With r²SCAN+rVV10, we obtain for Zn₂Bi₂Sb₄Te₄Se₃S₄ (P-3m1) an energy of formation of -0.37 eV/atom.

With r²SCAN+rVV10, we obtain for BiTe₂(11-21) surface (P-3m1) (remark: perhaps lowered by a distortion) a surface energy of 0.23 J/m2.

Calculations on CuLa₃SiTe₇ (P6₃) with r²SCAN yield a net moment of 0.00 μB/atom.

Calculations on WMg₂Ca₃Si₂O₁₂ (I4₁/acd) with r²SCAN yield an energy of formation of -3.06 eV/atom.

With r²SCAN, we obtain for PtCo (I4₁/amd) a net moment of 1.21 μB/atom. When PtCo (CuAu type, P4/mmm) is measured, the saturation moment per atom is 1 μB (0 K, ordered state).

Calculations on a neutral Ni vacancy defect (Vac_Ni) in Pd₉Ni₃Ti₄ (P-6m2) (Ni-rich) with r²SCAN yield a defect formation energy of 1.79 eV.

With r²SCAN+U, we obtain for Mg₁₆Cu₃O₁₉ (R-3) a bulk modulus of 168 GPa.

Calculations on ScCaNaSe₃ (C2/m) with HSE06 yield an energy of formation of -1.89 eV/atom.